Computed values

Calculations on an ordered monolayer of the sulfonic acid C4H10O3S (R-SO3H → RSO3* + H*, R = butyl, H* on a surface anion) on bare (0001) surface of α-Al<sub>2</sub>O<sub>3</sub> (2.56 molecules per square nanometre, with 1 in the computational cell) with optB88-vdW on rev-vdW-DF2 geometries (remark: this kind of calculation missed its lab check; such changes were mostly too negative) yield a work function change upon coating (vacuum level shift, no band bending) of 0.10 eV.
With BEEF-vdW on rev-vdW-DF2 geometries, we obtain for an ordered monolayer of the phosphonic acid C12H27O3P (R-PO(OH)2 → RPO3* + H2, R = dodecyl) on clean Cu(100) single-crystal surface (4.51 molecules per square nanometre, with 2 in the computational cell) (remark: this kind of calculation missed its lab check; such changes were mostly too negative) an overlayer-induced change in work function ΔW of 0.22 eV.
Calculations on an ordered monolayer of the thiol C11H22S (R-SH → RS* + ½ H2, R = undec-10-enyl) on bare W(110) (3.54 molecules per nm², 1 per cell) with rev-vdW-DF2 (remark: this kind of calculation missed its lab check; such changes were mostly too negative) yield an overlayer-induced change in work function ΔW of -1.56 eV.
Calculations on an ordered monolayer of the phosphonic acid C8H19O3P (R-PO(OH)2 → RPO3* + H2, R = octyl) on bare TiN(100) (3.74 molecules per nm², 1 per cell) with rev-vdW-DF2 (remark: this kind of calculation missed its lab check; such changes were mostly too negative) yield an overlayer-induced change in work function ΔW of 0.66 eV.